Calculated properties

Calculations on C3Ge2PbSi4 in R3m (external pressure of 8 GPa) with rev-vdW-DF2 yield a volume of 14.2 Å³ per atom.